DFT results

Ta2O5 [I4/mmm], at 1.5 GPa | PBE | change in volume -1.051 %
PbAl2ZrO6 [P4/mmm] | MACE-MPA-0 (machine-learned potential) | lowest optical phonon at the zone centre (negative if imaginary) -226.0 cm⁻¹